Calculated properties

KLi6IrO6 (space group R-3m)
functional: rev-vdW-DF2
average DOS within approximately ±0.4 eV of the Fermi level: 0.315 states/eV per atom
spin polarization near E$_F$: -69.83 %
maximum local spin moment: 1.154 μ_B

silver nickelate (space group #15), (001)-oriented surface, t$_{film}$ = 7.4 Å
functional: DFT (LDA)
average DOS within approximately ±0.2 eV of the Fermi level: 0.457 states/eV per atom
spin polarization near E$_F$: 14.52 %
maximum local spin moment: 0.647 μ_B

triiron aluminide (space group #225), neutral Al on the Fe site (next to 8 Fe), Al-rich limit, 32-atom supercell
functional: DFT-r2SCAN
defect formation enthalpy ΔH$_f$: -0.06 eV

Fe6AlGe (space group P-6m2)
functional: PBEsol+DMFT
maximum PM-phase persistent d-shell moment: 1.580 μ_B
largest instantaneous d-shell magnetic moment: 2.242 μ_B

Nb$_3$GaC$_2$ (space group #194), Zn on the Ga site, 1 of 8 replaced
functional: DFT-r2SCAN
a: 3.126 Å
length of lattice vector c: 18.94 Å
average distance from the dopant site to its 12 nearest neighbors: 2.984 Å
lattice volume change on a per-atom basis: 0.125 %

Tl$_2$SiSe$_3$ (space group #2)
functional: WC
remark: doubtful: it includes the strain energy of another functional's geometry
enthalpy of formation: -0.42 eV/atom

Ir3Rh (space group P63/mmc), (0001) surface, 6.6 Å film
functional: DFT (LDA)
remark: doubtful: it includes the strain energy of another functional's geometry
surface formation energy: 3.27 J/m2

Rh5Pt3 (space group P4/mmm)
functional: HSEsol
average DOS within approximately ±0.2 eV of the Fermi level: 1.082 states/eV per atom

Ba$_6$Ni$_5$O$_{15}$ (space group #155), neutral missing Ba atom (8-fold site), periodic cell with 26 atoms
functional: DFT-r2SCAN
average outward relaxation of the first-neighbor shell around the defect: 0.026 Å
largest atomic shift in the host crystal: 0.275 Å

Ti$_2$Co (space group #227), Zr on the Ti site (6-fold site), 1 of 16 replaced
functional: OFR2
remark: doubtful: it includes the strain energy of another functional's geometry
substitution energy E$_{sub}$: 0.44 eV

Ta$_2$NbGaN (space group #36)
functional: DFT-HSE06
volume per atom: 14.3 A^3/atom

BaBi$_2$O$_4$ (space group #12)
functional: MACE-MPA-0+D3(BJ) (machine-learned potential)
enthalpy of formation: -1.89 eV/atom

PtSeTe (space group #156), (11$\bar{2}$0)-oriented surface, t$_{film}$ = 7.9 Å
functional: DFT-PBEsol
⟨d$_{NN}$⟩: 2.510 Å
slab thickness d between the centres of the outermost atoms: 5.954 Å
separation of the closest pair of atoms: 2.420 Å

CoRuP$_2$ (space group #11), neutral P on the Co site, periodic cell with 32 atoms
functional: HSE03
average DOS within approximately ±0.4 eV of the Fermi level: 0.231 states/eV per atom

Y$_2$Pd$_2$Au (space group #127), (100)-oriented surface, t$_{film}$ = 11.1 Å
functional: DFT-PBEsol
surface formation energy: 1.40 J/m2

Pb$_3$CdS$_4$ (space group #44), (100)-oriented surface, t$_{film}$ = 10.1 Å
functional: r²SCAN+rVV10
EA: 4.20 eV

Ti$_2$W$_3$ (space group #166), (0001)-oriented surface, t$_{film}$ = 13.7 Å
functional: DFT-PBEsol
average DOS within approximately ±0.2 eV of the Fermi level: 1.144 states/eV per atom

Y$_6$As$_5$Bi (space group #12), (010)-oriented surface, t$_{film}$ = 6.2 Å
functional: DFT-HSE06
calculated band gap E$_g$: 0.00 eV

RhSbSe$_4$ (space group #12)
functional: HISS+SOC
calculated band gap E$_g$: 0.85 eV

BaPdNiZn (space group #160)
functional: DFT-PBEsol
remark: without LO-TO splitting
ω$_{max}$(Γ): 227 cm^-1

Y$_3$Sn$_7$ (space group #65)
functional: DFT-HSE06
average DOS within approximately ±0.2 eV of the Fermi level: 0.338 states/eV per atom

La$_2$OSe$_2$ (space group #36)
functional: SevenNet-l3i5 (machine-learned potential)
remark: doubtful: it relaxed to a cell whose proportions differ from the given one's by over 8%
enthalpy of formation: -2.55 eV/atom

Ta2Ni2GeSi (space group Pmc21), (010) surface, 21.2 Å film
functional: MS-B86bl
remark: doubtful: it includes the strain energy of another functional's geometry
surface formation energy: 2.55 J/m2

Ag9Cu (space group P4/m), (101) surface, 10.1 Å film
functional: rev-vdW-DF2
work function φ: 4.36 eV